First-principles data

r2SCAN+rVV10 run on clean (0001) surface of ruthenium, reaction HfCp(OMe)3 → Hf(C5H5)(OMe)2* + OMe* (HfCp(OMe)3 = (cyclopentadienyl)trimethoxohafnium) at a full inhibitor layer of bis(dimethylamino)dimethylsilane (bound by SiMe2(NMe2)2 → SiC6H17N2* + ½ H2; 1.9 per nm²), 1.57 nm² cell (remark: the inhibitors move aside, over an unknown barrier) finished: Hf–O distance between the reacting atoms in the transition state = 2.93 Å, O–Ru distance between the reacting atoms in the transition state = 2.26 Å
r2SCAN+rVV10 run on shorted MIM capacitor with a wurtzite AlN(0001) dielectric and Al(111) electrodes, 8 cation planes thick, fcc Al strained to fit the film, abrupt single-domain model, polarized from bottom to top, with one N moved from the film's outermost layer into the electrode at the bottom interface, one per 58 Å², neutral cell, planes counted from the interface that the polarization points away from (remark: not checked against measurements; an electrode reconstructed) finished: average cation charge from Bader analysis in cation layer 7 = 2.40 e, average cation charge from Bader analysis in cation layer 8 = 2.12 e
PBEsol (partly with r2SCAN force constants) + T-matrix and Boltzmann transport run on GaInZnO4 (space group R3m, No. 160), As_Zn center, ordered model, charge +3, no free-carrier scattering, 1e20 defects/cm³, 300 K, relaxation-time approximation (remark: the same calculation in r2SCAN missed its lab check on dopants that give free carriers; the defect's scattering is probably a little low; the real, disordered material conducts heat much less well) finished: frequency below which phonons contribute 50% of κ_L = 1.3 THz, phonon MFP Λ at κ_cum/κ_L = 50% = 310 nm
ωB97X-D3(BJ) run on gaseous SiEt2Cl2⁻, doublet, anion of: dichlorodiethylsilane (remark: the ion is at best metastable) finished: central atom–ligand distance d(Si–C) = 1.896 Å, central atom–ligand distance d(Si–Cl) = 2.327 Å, angle between two Si–C bonds = 108 deg, carbon–silicon–chlorine angle = 96 deg, angle between two Si–Cl bonds = 159 deg